First-principles data

According to r2SCAN meta-GGA, the (010) surface of strontium manganese molybdenum oxide Sr2MnMoO6 (P21/c) has an energy change upon NH3 adsorption on a metal or metalloid ion of -0.82 eV. According to r2SCAN meta-GGA, the (110) surface of holmium manganese oxide Ho2Mn2O7 (Fd-3m) (on: cation) has an energy change upon NH3 adsorption on a metal or metalloid ion of -1.14 eV.